First-principles data

vdW-DF-cx run on iron germanide (Fe3Ge2) (space group R-3m) finished: magnetic moment = 0.97 μB/atom [measured: Fe1.5Ge (alloy, Ni2In type, P63/mmc): saturation moment per atom = 0.84 μB]
GGA-PBEsol run on lanthanum cobalt arsenide (LaCoAs2) (space group P4/nmm), (100) facet, 11.7 Å thin film finished: magnetic moment = 0.00 μB/atom